{"compound": "interstitial H near the interface of Al2O3 on Ge(001)", "system": "2.2 Å into the amorphous Al2O3 from interface 2, the lower (001) face of Ge against Al2O3, bonded to 1 O at charge +1, bonded to 1 O at charge -1", "method": "HISS", "remark": "one site in one model; shallow levels aren't counted; the H stays a proton, with its electrons on the stack's own atoms", "equilibrium charge state at EF = E_VBM of Ge [e]": 1, "stable charge state at the Ge CBM [e]": -1}
{"compound": "germanium vacancy (V_Ge) in the vicinity of the Ge(001)-SiO2 interface", "system": "0.8 Å into the Ge from interface 1, at a site bonded to 2 Ge + 2 O", "method": "r2SCAN", "remark": "one site in one model; shallow levels aren't counted; includes a wider rearrangement of the stack; the carrier is trapped on other atoms nearby", "equilibrium charge state at EF = E_VBM of Ge [e]": 0.00, "stable charge state at the Ge CBM [e]": -1}
{"compound": "H interstitial near the GeO2–Ge(111) interface", "system": "d = 5.8 Å from interface 1 into a-GeO2, bonding: 1 O (q = +1), 1 O (q = -1)", "method": "TASK", "remark": "one site in one model; shallow levels aren't counted; includes a wider rearrangement of the stack; the H stays a proton, with its electrons on the stack's own atoms; its depth differs with its charge", "equilibrium charge state at EF = E_VBM of Ge [e]": 1, "stable charge state at the Ge CBM [e]": -1}
{"compound": "near-interfacial V_O (H added) in HfO2/Ge(001)", "system": "0.4 Å deep in a-HfO2 from interface 1 (top (001) surface of Ge)", "method": "HSE06", "remark": "one site in one model; shallow levels aren't counted; the passivant doesn't stay bonded at the defect; includes a wider rearrangement of the stack", "equilibrium charge state at EF = E_VBM of Ge [e]": 3, "stable charge state at the Ge CBM [e]": 1}